Simulation summary

Formula & Symmetry & System & Theory & Atomic volume [Å³ per atom] \\
\hline
Mg$_{2}$TiSiO$_{6}$ & R3 & +0.8% biaxial strain in the (10-10) plane & PET-MAD-S 1.6 (machine-learned potential) & 9.6 \\